First-principles data

crystal & space group & method & energy of formation [eV per atom] \\
\hline
Ba$_2$ThPd$_3$ & Immm & r2SCAN & -0.63 \\